Simulation summary

missing oxygen atom with 2 added hydrogen atoms near the GaN(0001)/Al2SiO5 interface, interface 1 between GaN (Ga face, (0001)) and amorphous Al2SiO5, 0.8 Å into the Al2SiO5 by r2SCAN (remark: one site in one model; not checked against measurements) → binding energy (positive if bound) relative to 2 separate atoms of interstitial H 2.8 Å into the amorphous Al2SiO5 (Fermi level at the CBM of GaN) 0.39 eV